Simulation summary

1. BeB2O4 in P-1: DFT-r2SCAN magnetization M 0.0 Bohr magnetons per atom
2. BeZrY2B5 in P-6m2: DFT-r2SCAN magnetization M 0.0 Bohr magnetons per atom
3. Al4Si4C7 in P-3m1: DFT-HSE06 magnetization M 0.0 Bohr magnetons per atom
4. GaInCu2O4 in P-3m1: r2SCAN+rVV10 magnetization M 0.0 Bohr magnetons per atom
5. NbZr4N5 in I4/m: DFT-r2SCAN magnetization M 0.0 Bohr magnetons per atom
6. Bi7Te in R-3m: r2SCAN+rVV10 magnetization M 0.0 Bohr magnetons per atom
7. RaZrSe3 in P63/mmc: r2SCAN+rVV10 magnetization M 0.0 Bohr magnetons per atom
8. Th2YH6 in P-3m1: DFT-PBEsol magnetization M 0.0 Bohr magnetons per atom